| Formula | Case | Theory | Remark | Energy of the initial state relative to the neutral site alone and NH3 in the gas [eV] |
|---|---|---|---|---|
| an O vacancy near the interface of SiO2 on Si0.75Ge0.25(001) strained to Si | 5.7 Å into the amorphous SiO2 from interface 1, total charge 0, reaction: Si-Si + NH3 → Si-NH2 + H-Si | HISS | one path at one site in one model; an end point may not be fully relaxed; may include a change elsewhere in the stack; the path dips below its start; not checked against measurements | -0.20 |